Computed values

Q: What does r²SCAN+SOC give for NbMo8 [I4/mmm]?
A: The density of states within about 0.2 eV of the Fermi level is 0.525 states/eV per atom.